Mn at the fcc Cu Σ9 (221)[1-10] symmetric tilt GB (substituting on the most compressed Cu site, one solute atom per 0.77 nm²) was studied in r²SCAN (remark: this method missed its lab check), where its ΔE_seg (bulk Cu substitutional reference, negative = exothermic segregation) equals 0.05 eV.